DFT results

At the HSE06 on r2SCAN+rVV10 geometries level, a free-standing (110) film of 2 cation layers cut from tetragonal (P42/nmc) Hf0.5Zr0.5O2 (indexed on a 3.6 × 3.6 × 5.2 Å cell, Hf and Zr in alternate planes, with 2 H2O taken up on each face per 26 Å² cell) (remark: not checked against measurements; the bare film was held to its symmetry; sensitive to the arrangement of H) shows an ionization energy shift with respect to the bare film (referenced to the bulk band edge, average of both faces) of -2.91 eV.
According to one-shot HSE06 on r2SCAN+rVV10 orbitals and geometries, a slab model of the orthorhombic Pca21 HfO₂ (111) surface (free-standing, 5 cation layers) (polarization along c, NH substituted for O on both surfaces, 4 per surface per 45 Å² cell) (remark: not checked against measurements; sensitive to the arrangement of H) has an ionization energy shift with respect to the bare film (referenced to the bulk band edge, average of both faces) of -1.79 eV.
According to one-shot HSE06 on r2SCAN+rVV10 orbitals and geometries, a free-standing (111) slab of monoclinic (P21/c) ZrO₂ with 5 cation layers (double-sided HCl adsorption, 1 per side per 49 Å² cell) (remark: not checked against measurements; sensitive to the arrangement of H) has an ionization energy shift with respect to the bare film (referenced to the bulk band edge, average of both faces) of 0.87 eV.